Crystal; Space group; System; Method; Remark; Result
YSc2InN4; Cmmm, No. 65; Cd substitutional on In (Cd_In), sublattice concentration 1/6; DFT-PBEsol; -; "total spin moment per cell 1 μB; max. atomic spin moment m_s 0.128 μB"
Mg3Gd; Fm-3m, No. 225; neutral Mg vacancy (V_Mg) (next to 4 Gd and 4 Mg), 32-atom host supercell; MS0; "not the ground state; doubtful"; total spin moment per cell 60.81 μB
rock-salt MgO; -; Hf substitutional on Mg (Hf_Mg), sublattice concentration 1/27; DFT-PBEsol; doubtful: the moment doesn't fit the electron count, so bands are partly filled on this k-mesh; "total spin moment per cell 1.333 μB; max. atomic spin moment m_s 0.496 μB"
K4CdBr6; R-3c; neutral K interstitial, 44-atom cell; DFT (LDA); doubtful: the moment doesn't fit the electron count, so bands are partly filled on this k-mesh; "total spin moment per cell 0.752 μB; max. atomic spin moment m_s 0.368 μB"
wurtzite BP; -; Cr substitutional on B (Cr_B), sublattice concentration 1/36; HLE17; -; "total spin moment per cell 3 μB; max. atomic spin moment m_s 3.166 μB"
ZnTe; F-43m, No. 216; Re substitutional on Zn (Re_Zn), sublattice concentration 1/16; OFR2; -; "total spin moment per cell 0.999 μB; max. atomic spin moment m_s 0.633 μB"
ordered CuIn0.5Al0.5O2; Pmma, No. 51; neutral In vacancy (V_In), 32-atom host supercell; DFT-r2SCAN; -; "total spin moment per cell 3 μB; max. atomic spin moment m_s 0.294 μB"
PdAg2F6; P-31m, No. 162; neutral F vacancy (V_F), 27-atom host supercell; SCAN; -; "total spin moment per cell 1 μB; max. atomic spin moment m_s 0.660 μB"
In5Al2As7; I-4m2, No. 119; Cd substitutional on In (Cd_In) (site 3 of 3), sublattice concentration 1/10; r2SCAN+D3(BJ); doubtful: the moment doesn't fit the electron count, so bands are partly filled on this k-mesh; "total spin moment per cell 0.524 μB; max. atomic spin moment m_s 0.067 μB"
cubic antiperovskite Ca3GeO; Pm-3m; W substituting for Ca, 1 in 24; mBEEF; doubtful: the moment doesn't fit the electron count, so bands are partly filled on this k-mesh; "total spin moment per cell 3 μB; max. atomic spin moment m_s 2.169 μB"
ordered CdSn0.5Si0.5O3; R3, No. 146; Al substitutional on Sn (Al_Sn), sublattice concentration 1/4; AM05; -; "total spin moment per cell 0.999 μB; max. atomic spin moment m_s 0.078 μB"
Ac2FeN3; Immm, No. 71; P substitutional on N (P_N) (next to 2 Fe), sublattice concentration 1/18; DFT-r2SCAN; doubtful: the moment doesn't fit the electron count, so bands are partly filled on this k-mesh; "total spin moment per cell 1.107 μB; max. atomic spin moment m_s 2.998 μB"